Ga3 In1 Mg2 O8 (R-3m) / PET-OMAD-S (machine-learned potential) / lowest ω_opt(Γ) (< 0 if imaginary): 104.8 cm^-1 / directionally averaged lattice thermal conductivity κ_L at 300 K: 15.15 W/(m·K) / basal-plane (⊥ c) lattice thermal conductivity at T = 300 K: 12.60 W/(m·K) / lattice thermal conductivity in the c direction at 300 K: 20.24 W/(m·K) / mean phonon thermal conductivity κ_ph at 300 K, excluding phonon-isotope scattering: 15.26 W/(m·K)
Br2 Cl1 Tl3 (P-3m1) / DFT (PBEsol) / lowest ω_opt(Γ) (< 0 if imaginary): 28.99 cm^-1 / mean electronic dielectric constant ε_∞: 5.141 / zero-frequency electronic refractive index (directional average): 2.267